Simulation summary

a-InGaZnO (In:Ga:Zn = 1:1:2), O atom (bonded to 1 In, 1 Ga and 2 Zn; 3.29 Å from the defect) at an O vacancy (charge +2; the missing O was bonded to 4 Zn; nearest metals Zn at 1.9 Å, Zn at 2.2 Å, Zn at 2.4 Å, Zn at 2.7 Å and Zn at 2.9 Å); DFT (r2SCAN) (remark: such values missed their lab check; a learned potential made the glass); quadrupole coupling C_Q of ¹⁷O 2.52 MHz; field-gradient asymmetry η 0.84
indium phosphide, Cr-for-In substitution (Cr$_\text{In}$), lowest-energy configuration for each charge state; DD-r2SCAN; relaxation volume (charge +1, Fermi level at the valence band top) -11.9 Å³; relaxation volume (charge +1, Fermi level at the conduction band bottom) 2.1 Å³; slope of the formation energy with tensile biaxial strain in the (001) plane (charge +1, Fermi level at the valence band top) 48 meV/%; slope of the formation energy with tensile strain under uniaxial stress along [110] (charge +1, Fermi level at the valence band top) 24 meV/%
fluorine-terminated m-ZrO$_{2}$(001) with a bridging F density of 7.5 nm⁻², reacted SiMe3Cl (split into C3H9Si (on O) and Cl (on Zr)), adsorption density 0.93 nm⁻²; r2SCAN on r2SCAN+rVV10 geometries (remark: other products may be lower); shift of the vacuum level by the adsorbate (relative to the adsorbate-free surface) -0.24 eV
amorphous Ga-Zn oxide (Ga:Zn = 5:1), Ga atom (bonded to 4 O; 2.85 Å from the defect) at an O vacancy (charge 0; the missing O was bonded to 3 Ga; nearest metals Ga at 1.6 Å, Ga at 1.6 Å, Ga at 2.9 Å, Zn at 3.7 Å and Ga at 3.7 Å); DFT (r2SCAN) (remark: such values missed their lab check; a learned potential made the glass); quadrupole coupling C_Q of ⁷¹Ga 27.6 MHz; field-gradient asymmetry η 0.66